According to optB88-vdW//r2SCAN+rVV10, a full inhibitor layer of butylphosphonic acid (bound by BuPO3H2 → PC4H10O3* + H*) on OH-terminated wz-CoO(0001), 5.7 bridge-bonded OH per nm², a model for cobalt's native oxide (grafting density 2.8 molecules/nm², 1.40 nm² simulation cell) (remark: r2SCAN+rVV10 missed its lab check on layers' densities and losses; some protons have moved; this method nearly closes the oxide's gap) has a mean energy of reaction per molecule of -3.04 eV.
At the optB88-vdW//r2SCAN+rVV10 level, a full inhibitor layer of bis(dimethylamino)dimethylsilane (bound by SiMe2(NMe2)2 + H* → SiC4H12N* + C2H7N) on amorphous Al2O3 with 7.2 OH/nm² (grafting density 1.8 molecules/nm², 1.11 nm² simulation cell) (remark: r2SCAN+rVV10 missed its lab check on layers' densities and losses; one patch of a glass that a learned potential made; the full layer is bonded otherwise than a lone molecule; the slab has a lower form) shows a mean energy of reaction per molecule of -1.42 eV and a ΔE_r of re-attaching the weakest-held molecule of -1.44 eV.
According to RPBE//r2SCAN+rVV10, a full inhibitor layer of 1,3-dimethylimidazol-2-ylidene (bound by IMe → C5H7N2* + ½ H2) on bare Mo(110) (1.54 nm² cell, 2.6 molecules per nm²) (remark: r2SCAN+rVV10 missed its lab check on layers' densities and losses) has a mean energy of reaction per molecule of -0.61 eV and a ΔE_r of re-attaching the weakest-held molecule of 0.05 eV.
At the optB88-vdW//r2SCAN+rVV10 level, a full inhibitor layer of 1-octanethiol (bound by OctSH → C8H17S* + ½ H2) on bare Ru(0001) (1.57 nm² cell, 5.7 molecules per nm²) (remark: r2SCAN+rVV10 missed its lab check on layers' densities and losses) shows a mean energy of reaction per molecule of -2.73 eV and a ΔE_r of re-attaching the weakest-held molecule of -3.12 eV.
At the rev-vdW-DF2//r2SCAN+rVV10 level, a full inhibitor layer of acetic acid (bound by AcOH + OH* → C2H3O2* + H2O) on amorphous SiO2 with 4.1 OH/nm² (grafting density 3.4 molecules/nm², 1.45 nm² simulation cell) (remark: r2SCAN+rVV10 missed its lab check on layers' densities and losses; one patch of a glass that a learned potential made; the slab has a lower form) shows a mean energy of reaction per molecule of 0.12 eV and a ΔE_r of re-attaching the weakest-held molecule of 0.13 eV.
According to RPBE//r2SCAN+rVV10, a full inhibitor layer of acetylacetone (enol) (bound by Hacac → C5H7O2* + ½ H2) on bare tungsten(110) (grafting density 2.7 molecules/nm², 1.48 nm² simulation cell) (remark: r2SCAN+rVV10 missed its lab check on layers' densities and losses; this form may be reached only by further steps) has a mean energy of reaction per molecule of -0.80 eV and a ΔE_r of re-attaching the weakest-held molecule of -0.20 eV.
At the rev-vdW-DF2//r2SCAN+rVV10 level, a full inhibitor layer of benzenethiol (bound by PhSH → C6H5S* + ½ H2) on bare copper(111) (grafting density 5.4 molecules/nm², 1.48 nm² simulation cell) (remark: r2SCAN+rVV10 missed its lab check on layers' densities and losses; the full layer is bonded otherwise than a lone molecule) shows a mean energy of reaction per molecule of -1.16 eV and a ΔE_r of re-attaching the weakest-held molecule of -0.94 eV.
According to ωB97M-V//r2SCAN+rVV10, a full inhibitor layer of ethanol (bound by EtOH + OH* → C2H5O* + H2O) on a-WO3 surface (4.1 OH nm⁻²) representing the native oxide of tungsten (grafting density 3.4 molecules/nm², 1.46 nm² simulation cell) (remark: r2SCAN+rVV10 missed its lab check on layers' densities and losses; another form might fill its gaps; one patch of a glass that a learned potential made; this layer may not form) has a mean energy of reaction per molecule of -0.25 eV and a ΔE_r of re-attaching the weakest-held molecule of -0.05 eV.
According to r2SCAN+rVV10, a full inhibitor layer of 1,2,4-triazole (bound by triazole + NH2* → C2H2N3* + NH3) on amorphous Si3N4 with 4.3 NH2 and 4.3 NH per nm² (1.16 nm² cell, 3.4 molecules per nm²) (remark: this method missed its lab check on layers' densities and losses; one patch of a glass that a learned potential made; the slab has a lower form; this layer may not form) has a mean energy of reaction per molecule of -0.24 eV and a ΔE_r of re-attaching the weakest-held molecule of 0.01 eV.
At the optB88-vdW//r2SCAN+rVV10 level, a full inhibitor layer of 1-hexyne (bound by BuCCH + OH* → C6H9* + H2O) on amorphous HfO2 with 6.7 OH/nm² (grafting density 5.0 molecules/nm², 1.19 nm² simulation cell) (remark: r2SCAN+rVV10 missed its lab check on layers' densities and losses; one patch of a glass that a learned potential made; the full layer is unfavourable at 200 °C and 100 Pa) shows a mean energy of reaction per molecule of 0.60 eV and a ΔE_r of re-attaching the weakest-held molecule of 0.63 eV.
According to optB88-vdW//r2SCAN+rVV10, a full inhibitor layer of trimethoxy(propyl)silane (bound by Si(nPr)(OMe)3 + H* → SiC5H13O2* + CH4O) on amorphous TiO2 with 4.1 OH/nm² (grafting density 2.0 molecules/nm², 1.46 nm² simulation cell) (remark: r2SCAN+rVV10 missed its lab check on layers' densities and losses; one patch of a glass that a learned potential made; sensitive to the site) has a mean energy of reaction per molecule of -1.06 eV and a ΔE_r of re-attaching the weakest-held molecule of -0.91 eV.
According to RPBE//r2SCAN+rVV10, a full inhibitor layer of methanesulfonic acid (bound by MeSO3H → CH3SO3* + ½ H2) on TiN (100), bare (grafting density 5.6 molecules/nm², 1.78 nm² simulation cell) (remark: r2SCAN+rVV10 missed its lab check on layers' densities and losses) has a mean energy of reaction per molecule of -1.15 eV and a ΔE_r of re-attaching the weakest-held molecule of -0.28 eV.